Computed values

Q: What does r2SCAN + spin-orbit coupling give for LaYIrO6 (space group P-31c, No. 163)?
A: The magnetic anisotropy constant is 3.23 MJ/m³ and the magnetic anisotropy energy is 2.7 meV per magnetic atom.